Calculations on a regular Sn-Al bond with added 2 F near the interface of amorphous Al2O3 on SnO(001) (0.7 Å into the SnO from interface 1) with HSE06+D3(BJ) (remark: one site in one model; not checked against measurements) yield a binding energy (positive if bound) relative to 2 separate atoms of interstitial F 5.5 Å into the SnO (Fermi level at the VBM of SnO) of 2.06 eV, a binding energy (positive if bound) relative to 2 separate atoms of interstitial F 5.5 Å into the SnO (Fermi level at mid-gap of SnO) of 2.31 eV and a binding energy (positive if bound) relative to 2 separate atoms of interstitial F 5.5 Å into the SnO (Fermi level at the CBM of SnO) of 2.28 eV.